Computed values

1. O-adsorbed RuAl(110) (θ = 12.0 O/nm², initially adsorbate-free surface), A = 1.00 nm² per surface cell: r2SCAN+rVV10 (remark: a rebuilt layer, which a real surface needn't reach; r2SCAN+rVV10's magnetism here may be an artefact) total number of ruptured back bonds in the cell 67
2. rearranged bare β-Si3N4(0001) after 3-for-1 replacement of nitrogen by fluorine (1.3 N replaced per nm²), A = 1.50 nm² per surface cell: r2SCAN+rVV10 (remark: a rebuilt layer, which a real surface needn't reach) total number of ruptured back bonds in the cell 5
3. α-Al2O3(1-102) (initially bare) after replacement of 0.8 O/nm² with 2 Br per O, A = 1.22 nm² per surface cell: r2SCAN+rVV10 total number of ruptured back bonds in the cell 0
4. rutile GeO2 with 2.8 substitutions per nm² (2 Cl for one O) on its originally clean (110) facet, A = 1.07 nm² per surface cell: r2SCAN+rVV10 (remark: sensitive to the slab's thickness) total number of ruptured back bonds in the cell 0
5. (111) surface of cubic bixbyite Y2O3, initially clean, after substitution of 2 Br for each of 0.5 O atoms per nm², A = 1.94 nm² per surface cell: r2SCAN+rVV10 total number of ruptured back bonds in the cell 0
6. hexagonal La2O3(0001), clean at the outset, after O→Cl exchange of 0.8 O per nm² with 2 Cl per O removed, A = 1.20 nm² per surface cell: r2SCAN+rVV10 total number of ruptured back bonds in the cell 0
7. fluorinated anatase TiO2(001), with 4.7 terminal F per nm², after replacing 1.6 O per nm² by 2 F each, 1.28 nm² cell: r2SCAN+rVV10 (remark: a rebuilt layer, which a real surface needn't reach) total number of ruptured back bonds in the cell 1
8. TaN(100) slab (cubic polymorph), initially bare, with H surface coverage of 7.8 atoms per square nanometre, A = 0.77 nm² per surface cell: r2SCAN+rVV10 (remark: a rebuilt layer, which a real surface needn't reach; r2SCAN+rVV10's magnetism here may be an artefact; the starting surface has a lower form) total number of ruptured back bonds in the cell 8
9. Ru(10-10) + 4.4 Br/nm² (adsorbed on the bare surface), A = 0.92 nm² per surface cell: r2SCAN+rVV10 (remark: r2SCAN+rVV10's magnetism here may be an artefact) total number of ruptured back bonds in the cell 0
10. initially bare ZrN(100), after adsorbing 7.2 O per nm², 0.84 nm² cell: r2SCAN+rVV10 (remark: a rebuilt layer, which a real surface needn't reach; the slab may be too thin) total number of ruptured back bonds in the cell 12
11. amorphous HfO2 with 6.7 OH per nm², after adsorbing 0.8 HF per nm², 1.20 nm² cell: r2SCAN+rVV10 (remark: a rebuilt layer, which a real surface needn't reach; one patch of a glass that a learned potential made) total number of ruptured back bonds in the cell 2
12. hydroxylated (-111)-oriented monoclinic ZrO2 with 4.5 bridging OH nm⁻², plus 3.0 adsorbed HCl nm⁻², A = 1.33 nm² per surface cell: r2SCAN+rVV10 (remark: a rebuilt layer, which a real surface needn't reach) total number of ruptured back bonds in the cell 4
13. W(110) + 0.5 ML O (2×1, 3-fold hollow) + 3.5 F(ads) per nm², A = 1.13 nm² per surface cell: r2SCAN+rVV10 total number of ruptured back bonds in the cell 0
14. Ta(110) + 3.3 Cl/nm² (adsorbed on the bare surface), A = 0.92 nm² per surface cell: r2SCAN+rVV10 total number of ruptured back bonds in the cell 0